Computed values

Compound & Space group & Method & Remark & Energy of formation [eV per atom] \\
\hline
LiMn$_{2}$IO$_{6}$ & R3, No. 146 & WC & doubtful: it includes the strain energy of another functional's geometry & -1.2 \\
Y$_{2}$Pt$_{2}$Zn & Immm, No. 71 & r2SCAN meta-GGA & - & -1.1 \\
W$_{2}$SnSeS$_{4}$Te & Cm, No. 8 & r2SCAN+rVV10 & - & -0.5 \\
SrInGeH & P3m1, No. 156 & DFT (PBEsol) & - & -0.4 \\
NiAgC$_{4}$N$_{4}$ & Cmcm, No. 63 & rVV10 & - & 0.4 \\
MgCdZnTe$_{2}$Se & C2, No. 5 & DFT-LDA & - & -0.6 \\
HfRhPtAu & Pmmm, No. 47 & PET-OMAD-S (machine-learned potential) & - & -0.8 \\
TaCoPtZn & I-4m2, No. 119 & PET-OMat-S (machine-learned potential) & - & -0.4 \\
HfIr2 & Cmmm & MACE-MPA-0 (machine-learned potential) & - & -0.8 \\
Ca$_{2}$MgY & P4mm, No. 99 & PET-OMAD-S (machine-learned potential) & - & 0.0 \\
HSbS$_{2}$ & C2/m, No. 12 & DFT-LDA & - & -0.3 \\
MgZn$_{3}$SeTe$_{3}$ & R3m, No. 160 & PET-MAD-S 1.6 (machine-learned potential) & - & -0.8 \\